First-principles data

Compound & Space group & System & Method & Remark & Result \\
\hline
amorphous Si3N4 with 4.3 NH2 and 4.3 NH per nm² & - & etch step (*N)SiF3 + HF(g) + HF(g) → *NH + HF(g) + SiF4(g) (HF breaking the last Si-N back bond, with a second HF as the proton's relay; once the site has reacted with 2 HF; the site also has a dative bond to *NH2), at the Si that starts bonded to F at 1.61, F at 1.61, F at 1.63, N at 1.73 and N at 2.15 Å, whose 1.73 Å bond breaks, 1.16 nm² cell & r2SCAN+rVV10 & this method missed its lab check on barriers; a barrierless path may exist; a higher saddle may lie on the way; its edge-sharing tetrahedra may be unusually reactive; one patch of a glass that a learned potential made; one site of one small amorphous model; the relay never takes the proton; the saddle covers only part of the step; the surface is metastable, as it has a lower form & ΔE‡ relative to the adsorbed reactants 1.39 eV; barrier height relative to the separated reactants -0.10 eV; ΔE‡_rev (from an intermediate) 1.73 eV \\
rutile SnO2 & P42/mnm & Al on Sn's site next to Al on Sn's site, charge 0, spin 1, about C1 symmetry, nucleus: Al with 6 O at 1.84 to 2.12 Å, part of the defect, 2.12 Å from the atom with the most spin & HSE06 & - & site spin magnetisation (Voronoi-cell integration) -0.013 electrons; spin-up minus spin-down s occupation in the atom's PAW sphere -0.003 electrons; spin-up minus spin-down p occupation in the atom's PAW sphere -0.006 electrons; d contribution to the site's PAW-sphere spin magnetisation -0.003 electrons \\
OH-covered monoclinic HfO$_{2}$($\bar{1}$11) (2.3 terminal OH nm⁻², 2.3 bridging OH nm⁻²) & - & band of the torsion of OH bonded to Hf (mixed with the motion of the slab's own bonds; one mode per cell) at the reacting site before the step O-H* + SiCl4 → O-SiCl3* + HCl, 1.3 nm² per periodic cell & r2SCAN+rVV10 & not checked against measurements; less sure, as it couples to atoms that were held & infrared intensity per cell for polarization perpendicular to the surface 21 km/mol \\
tungsten mononitride & Pm$\bar{3}$m & point defect Fe$_{N}$ & optB86b-vdW on r2SCAN geometries & - & local magnetic moment on Fe 2.04 Bohr magnetons \\
clean Ir(111) surface & - & band of the Ir-H stretch of IrH bonded to 9 Ir (one mode per cell) at the reacting site before the step Br* + H* → HBr (earlier: HBr dissociates at a bond to H), 1.0 nm² per periodic cell & PBEsol & not checked against measurements & infrared intensity per cell for polarization perpendicular to the surface 0.3 km/mol \\
HfF$_{4}$($\bar{1}$11) & - & reaction Hf* + F* + Si(CH3)3(OCH3)(g) → Hf(OCH3)* + SiF(CH3)3(g) at a top Hf atom (originally bonded to 6 F), 1.78 nm² slab cell & HSE06-D3(BJ)//r2SCAN+rVV10 & not checked against measurements & reaction energy of the ligand uptake step -0.52 eV \\
gas-phase ligand exchange Sc(Me-amd)Cp2 + AlCl3 → ScCp2Cl + Al(Me-amd)Cl2 & - & Me-amd: N,N'-dimethylacetamidinate & ωB97X-D3(BJ) & - & d(Sc-N) for the reacting bond of reactant 1 2.18 Å; Mayer bond order (MBO) of the reactive Sc–N bond in the first reactant 1.16; first reactant's Hirshfeld charge on scandium 0.42 e; length of the aluminum–chlorine bond that reacts in the second reactant 2.07 Å; BO_Mayer(Al–Cl) of the reacting bond in reactant 2 1.27; q(Al) (Hirshfeld, second reactant) 0.54 e \\
solid Bi(C7H14NS2)3 (C7H14NS2 has SMILES CCCCN(CC)C(=S)[S-]) & - & crystal of discrete molecules packed in P$\bar{1}$, 2 f.u. in the primitive cell & r2SCAN+rVV10//rev-vdW-DF2 & the same calculation in rev-vdW-DF2 missed its lab check on differences between like compounds; melting and decomposition are ignored; a very soft mode may overstate the entropy and pressure & log₁₀(P$_{sat}$/Pa) at 25 °C -22.6; log₁₀(P$_{sat}$/Pa) at 350 °C 0.7; log₁₀(P$_{sat}$/Pa) at 400 °C 2.3; log₁₀(P$_{sat}$/Pa) at 450 °C 3.7; sublimation temperature at 1 Torr vapor pressure 667 K \\
gaseous SiOI2 & - & name: diiodooxosilicon & binary-encounter-Bethe (BEB) theory on Hartree-Fock orbitals with an ωB97M-V threshold & this method missed its lab check & maximum total ionisation cross section by electron impact 13.3 Å² \\
zinc-blende GaP & F-43m & Sn on P's site, net spin 1 μB at charge 0 and 0 μB at charge -1 & r²SCAN & such values missed their lab check & photoluminescence linewidth at 0 K for recombination of a conduction-band electron with the defect in charge state 0 0.17 eV; photoluminescence linewidth at 0 K for recombination of a valence-band hole with the defect in charge state -1 0.13 eV \\
reaction Pt(CH3)3(Cp)* → Pt(CH3)3* + (Cp)* on Si-terminated PtSi(011) (axes b < a < c) precovered with 5.7 I per nm² & - & slab cell with a surface area of 1.58 nm² & optB88-vdW//rev-vdW-DF2 & the same calculation in rev-vdW-DF2 missed its lab check on clean surfaces' barriers; the surface itself rearranges; the layer rearranges into a higher form than its reference, and a lower one may exist & barrier height from the adsorbed reactant to the transition state 1.02 eV; apparent activation energy relative to the gas-phase reactant 0.43 eV \\
HfO$_{2}$/SiO$_{2}$ gate stack on Si$_{0.75}$Ge$_{0.25}$(001) biaxially strained to Si & - & O atom (bonded to 2 Si at 1.65 to 1.66 Å with an angle of 144°; 3.3 Å from the defect's centre; 2.8 Å into the amorphous SiO2 from the SiO2/HfO2 interface nearest the channel's lower face) at a Si dangling bond (backed by two Ge and one Si) with added S (charge -1; 0.2 Å into the Si0.75Ge0.25 from the Si0.75Ge0.25/SiO2 interface at the channel's lower face) in a stack & r2SCAN ΔSCF on HSE06 geometries & atoms' shifts narrowly missed their lab check; one small model of the interface; the alloy is an ordered stand-in & O 1s core-level shift (CLS) referenced to the same atom in the defect-free cell -0.54 eV \\